DFT results

When a (110) slab of F6GeKNa [F-43m, No. 216] (11.7 Å film) is calculated with revPBE+D3(BJ) (remark: doubtful: it includes the strain energy of another functional's geometry), the surface energy per unit area is 0.45 J m-2. When the (100) surface of In4AlP2As3 [C2] (4.7 Å film) is calculated with PBE (remark: doubtful: it includes the strain energy of another functional's geometry), the surface energy per unit area is 0.85 J m-2. We ran PBE on a (010) slab of Ca2CdPd [Amm2, No. 38] (4.2 Å film) and found that its surface energy per unit area is 0.57 J m-2. We ran MACE-MPA-0 (machine-learned potential) on a (11-20) slab of C2SiZr [P3m1, No. 156] (6.6 Å film) (remark: doubtful: the cells may differ in a second way, such as a distortion that only some of them made, so their differences needn't come from the stated change) and found that its surface energy per unit area is 1.04 J m-2. We ran rigid-ion Morse (force field) on the (11-20) surface of MgZnO2 [R-3m] (4.5 Å film) and found that its surface energy per unit area is 2.01 J m-2. We ran PET-OMat-S (machine-learned potential) on a (100) slab of AgHf2 [I4/mmm, No. 139] (8.0 Å film) and found that its surface energy per unit area is 1.81 J m-2. We ran PET-OMat-S (machine-learned potential) on the (11-20) surface of In2PAs [R-3m] (9.8 Å film) and found that its surface energy per unit area is 0.48 J m-2. When a (100) slab of TiSi (titanium monosilicide) [Cmmm, No. 65] (9.1 Å film) is calculated with LDA (VWN) (remark: doubtful: it includes the strain energy of another functional's geometry), the surface energy per unit area is 2.05 J m-2. When a (110) slab of CoMn2Ni [P4/mmm, No. 123] (4.0 Å film) is calculated with CHGNet 0.3.0 (machine-learned potential), the surface energy per unit area is 1.27 J m-2. We ran WC on a (10-10) slab of wurtzite gallium(III) antimonide [P63mc, No. 186] (11.2 Å film) (remark: doubtful: it includes the strain energy of another functional's geometry) and found that its surface energy per unit area is 0.47 J m-2. When a (110) slab of CsCl-type TiZn (11.0 Å film) is calculated with MACE-MPA-0 (machine-learned potential), the surface energy per unit area is 1.72 J m-2. We ran CHGNet 0.3.0 (machine-learned potential) on a (110) slab of WP2 (tungsten diphosphide) [C2/m, No. 12] (11.6 Å film) and found that its surface energy per unit area is 0.60 J m-2. When a (11-20) slab of CNTiV [R3m, No. 160] (5.8 Å film) is calculated with LDA, the surface energy per unit area is 3.38 J m-2. We ran PBEsol on a (100) slab of GeO4Ti [Imm2, No. 44] (7.4 Å film) and found that its surface energy per unit area is 0.48 J m-2. We ran r²SCAN on the (10-10) surface of Ni2In3 [P-3m1] (7.5 Å film) (remark: doubtful: it includes the strain energy of another functional's geometry) and found that its surface energy per unit area is 1.35 J m-2. When a (110) slab of InBi (indium monobismuthide) [F-43m, No. 216] (7.3 Å film) is calculated with PBE, the surface energy per unit area is 0.27 J m-2. We ran optB86b-vdW on a (11-20) slab of C2SiW [P3m1, No. 156] (6.2 Å film) (remark: doubtful: it includes the strain energy of another functional's geometry) and found that its surface energy per unit area is 2.33 J m-2. When a (110) slab of rock-salt stannous selenide (8.4 Å film) is calculated with PBE (remark: doubtful: it includes the strain energy of another functional's geometry), the surface energy per unit area is 0.23 J m-2. We ran rSCAN on a (110) slab of AlSb (aluminium antimonide) [F-43m, No. 216] (6.6 Å film) (remark: doubtful: it includes the strain energy of another functional's geometry) and found that its surface energy per unit area is 0.67 J m-2. When a (0001) slab of hcp gold (7.3 Å film) is calculated with LDA (remark: doubtful: it includes the strain energy of another functional's geometry), the surface energy per unit area is 1.12 J m-2. In the lab, Au (fcc, Fm-3m) shows a mean surface energy of 1.4 J/m². When the (010) surface of CoMnP2 [Pmn21] (10.2 Å film) is calculated with PET-OMat-S (machine-learned potential), the surface energy per unit area is 2.23 J m-2. When a (010) slab of TaW [Cmmm, No. 65] (4.6 Å film) is calculated with MACE-MPA-0 (machine-learned potential), the surface energy per unit area is 2.78 J m-2. When a (110) slab of cubic trisodium bismuthide (13.4 Å film) is calculated with PBEsol, the surface energy per unit area is 0.39 J m-2. We ran PBE on the (11-20) surface of rhombohedral Sb [R-3m] (6.6 Å film) and found that its surface energy per unit area is 0.39 J m-2.